| formula | functional | remark | heat of reaction ΔH at 298 K [kJ mol⁻¹] |
|---|---|---|---|
| homogeneous gas-phase silylation step GaF3 + SiH4 → Ga(SiH3)F2 + HF | PBE0-D3(BJ)//ωB97X-D3(BJ) | not checked against measurements | 18.6 |
| gas-phase abstraction Ni(EtCp)2 + H → Ni(cyclo[C(CHCH3)CHCHCHCH])(EtCp) + H2 | PBE0-D3(BJ)//ωB97X-D3(BJ) | the same calculation in ωB97M-V missed its lab check on transition metals' reaction enthalpies | -82.2 |